Simulation summary

1. AgAu2 in Immm, orthorhombic, K in dilute solid solution: r²SCAN enthalpy of solution of K substituting for Ag 0.77 eV, ΔH_sol(K on Ag site) at saturation 2.06 eV, change in supercell volume on replacing one silver atom with potassium 11.6 Å³, K–vacancy binding energy for K on the Ag site 0.48 eV